Calculated properties

| Crystal | Symmetry | Case | Functional | Remark | Result |
|---|---|---|---|---|---|
| cubic Ni3Si | Pm-3m, no. 221 | substitutional W on the Si site, rich limits set by the pure elements or spontaneous vacancies, ignoring other compounds | RPBE on r2SCAN geometries | not checked against measurements | solution energy (Ni-rich, W from bulk W) -0.13 eV; solution energy (Si-rich, W from bulk W) 1.58 eV |
| orthorhombic Si2CN4 | Aea2, no. 41 | substitutional Sc on the C site | G₀W₀@r2SCAN + r2SCAN relaxation energies | less sure for a partly filled d or f shell; the carriers may be the host's own; a charge may not be stable; the host's gap may be too narrow; not converged with the cell's size; not checked against measurements | transition level above valence band (-1/-2) 5.46 eV |
| H_i near the m-ZrO2(001)/a-SiO2 interface | - | 0.4 Å into the amorphous SiO2 from interface 1, bonded to 1 O at charge +1, bonded to 2 Zr at charge -1 | HSE06 | one site in one model; the H stays a proton, with its electrons on the stack's own atoms; this method missed its lab check | isotropic Zr-91 hyperfine coupling of the atom with the most spin (charge state 0) 45.9 MHz |
| perfect crystal of hcp Ru | - | pulled normal to (20-21) at 0 K with the lateral lattice held and no shear, in its smallest cell, which allows no slip | r2SCAN | not checked against measurements | ideal tensile strength (the highest normal stress) 49.3 GPa |
| added La atom in a-MgAl2O4 | - | Fermi level at mid-gap | r2SCAN | not checked against measurements; a learned potential made the glass | most stable charge state 3 e |
| ring opening of adsorbed cyclo[C(CH3)(NCH3)N(CH3)SiH] to SiHC(CH3)(NCH3)2* on Ni(111) | - | - | harmonic transition-state theory on optB88-vdW//rev-vdW-DF2 | the same calculation in rev-vdW-DF2 missed its lab check on barriers; only an estimate, as no saddle converged; further bonds break past the saddle | log10 of the forward rate constant in s⁻¹ (200 °C) -5.3; log10 of the forward rate constant in s⁻¹ (300 °C) -2.1; log10 of the forward rate constant in s⁻¹ (400 °C) 0.1; log10 of the backward rate constant in s⁻¹ (300 °C) 4.4 |
| the gas-phase ligand exchange W(CH3)6 + AlH3 → WH(CH3)5 + AlH2(CH3) | - | - | transition-state theory with Eckart tunneling on r2SCAN-D4//ωB97X-D3(BJ) (ωB97X-V for some structures) | not checked against measurements; overstated, as the saddle lies below the reactants | log10 of the rate constant in cm³ molecule⁻¹ s⁻¹ (100 °C, high-pressure limit) -11.2; log10 of the rate constant in cm³ molecule⁻¹ s⁻¹ (200 °C, high-pressure limit) -11.7; log10 of the rate constant in cm³ molecule⁻¹ s⁻¹ (300 °C, high-pressure limit) -11.9; log10 of the rate constant in cm³ molecule⁻¹ s⁻¹ (400 °C, high-pressure limit) -12.1 |
| the reaction chd* → cyclo[CH2CHCHCHCHCH]* + H* on Rh(100) | - | chd: 1,3-cyclohexadiene | harmonic transition-state theory on optB88-vdW//rev-vdW-DF2 | the same calculation in rev-vdW-DF2 missed its lab check on barriers | log10 of the forward rate constant in s⁻¹ (200 °C) 11.3; log10 of the forward rate constant in s⁻¹ (300 °C) 11.6; log10 of the forward rate constant in s⁻¹ (400 °C) 11.9; log10 of the backward rate constant in s⁻¹ (300 °C, per site at unit coverages) 5.3; log10 of the reaction probability per collision from the gas (300 °C) 0.0 |
| cubic Pt | Fm-3m, no. 225 | interstitial S atom, most stable site, S next to 4 Pt | r2SCAN | run without spin, though r2SCAN would give the crystal moments | vibrational energy ħω of S in the fixed host (lowest of three modes) 60 meV; vibrational energy ħω of S in the fixed host (middle of three modes) 60 meV; vibrational energy ħω of S in the fixed host (highest of three modes) 60 meV |
| abstraction W(CH3)6(g) + Cl(g) → W(CH2)(CH3)5(g) + HCl(g) | - | - | ωB97X-D3(BJ) | - | Cl-H distance (new bond in the second product) 1.28 Å; Cl-H Mayer bond order (new bond in the second product) 0.99; Hirshfeld charge on the Cl in the second product -0.13 e |
| O_i in amorphous InGaZnO4 with a low mass density of 5.24 g/cm³ | - | at a site where it rests at charge 0 as a peroxide ion, with O bonded to Ga at 1.93 Å, Zn at 2.25 Å, In at 2.48 Å, and O bonded to Zn at 2.11 Å, In at 2.15 Å, Zn at 2.38 Å | DD-PBE0 | a learned potential made the glass; not checked against measurements, and a related check on crystals missed; a single hole may be bound too weakly; one site in one model; includes a lasting rearrangement of the glass; a lower form of another sort isn't counted | transition level below conduction band (-1/-2) 2.30 eV; transition level above valence band (-1/-2) 1.61 eV |
| V_P close to the coherent In0.5Ga0.5As/InP(001) heterointerface, In0.5Ga0.5As strained to InP | - | 8.2 Å into the InP from interface 1, at a site bonded to 4 In | HISS | one site in one model; the same calculation in HSE06 missed its lab check | transition level above valence band of In0.5Ga0.5As (+1/-1) 0.82 eV |
| 4H-SiC | - | pair made of a C antisite on the Si site and substitutional B on the Si site, 4H polytype, charge 0, spin 1/2, on the quasi-cubic site of Si and the quasi-cubic site of Si, about C1 symmetry, nucleus: Si with 4 C at 1.87 to 1.90 Å, 1.9 Å from the atom with the most spin | HSE06 | the isotropic part lacks core polarization | principal ²⁹Si hyperfine value (smallest in size) 32.4 MHz; principal ²⁹Si hyperfine value (middle in size) 32.6 MHz; principal ²⁹Si hyperfine value (largest in size) 34.7 MHz |
| As vacancy near the heterointerface of In0.5Al0.5As grown pseudomorphically on In0.5Ga0.5As(001) | - | 2.2 Å into the In0.5Al0.5As from interface 1, at a site bonded to 2 Al + 2 In | HISS | one site in one model; one charge is only metastable; the same calculation in HSE06 missed its lab check | transition level above valence band of In0.5Ga0.5As (+3/+1) -0.14 eV; transition level above valence band of In0.5Ga0.5As (+2/+1) -0.41 eV; transition level above valence band of In0.5Ga0.5As (+1/0) 1.07 eV; transition level above valence band of In0.5Ga0.5As (+1/-1) 1.04 eV; transition level above valence band of In0.5Ga0.5As (0/-1) 1.00 eV |
| TiSi | Pnma | Hf migration by the vacancy mechanism, on Ti's site, paired with a vacancy of Ti, axes b < c < a, rich limits set by the pure elements or spontaneous vacancies, ignoring other compounds | optB86b-vdW on r2SCAN geometries | the same calculation in r2SCAN missed its lab check; diffusion in real samples may be far faster | activation energy of diffusion with equilibrium vacancies (Ti-rich) 6.64 eV; activation energy of diffusion with equilibrium vacancies (Si-rich) 5.09 eV |
| bare tetragonal W2N(001), of the β-Mo2N type | - | ordered monolayer of the amine C8H19N (R-NH2 → RNH2*, R = octyl) | r2SCAN+rVV10 on rev-vdW-DF2 geometries | this kind of calculation missed its lab check | packing density with the lowest energy per molecule (out of 3.64 and 5.46) 3.64 molecules/nm² |